First-principles data

Within r2SCAN+rVV10, hexagonal strontium nickelate (space group P63/mmc, No. 194) is found to have a hole conductivity effective mass (directional harmonic mean) of 3.579 mₑ.
Within r2SCAN, AgCa2AlTe4 (space group I-42m, No. 121) is found to have a Debye temperature (elastic) of 102.1 K.